DFT results

MS-PBEl predicts that Pb₂AlTaO₆ (lead aluminum tantalum oxide) in Pmm2 (remark: doubtful: it includes the strain energy of another functional's geometry) has an E_form of -2.09 eV per atom.

AM05 predicts that ordered Mg₀.₂₅Cd₀.₇₅Se₀.₂₅Te₀.₇₅ in Cm has an E_form of -0.54 eV per atom.